Compound & Case & Method & Si-N Wiberg bond order (bond to the leaving group) & IAO partial charge of the central Si [e] & IAO atomic charge on the departing N atom [e] \\
\hline
the second transition state in the aqueous cleavage of the Si-N bond of Si(NH2)F2-N(SiH3)2 (a cluster model of silicon nitride) by water & 3 further explicit waters, in pure water, associative path; at this point: 3 H transfers & ωB97M-V/SMD//B3LYP-D4 & 0.71 & 1.87 & -1.32 \\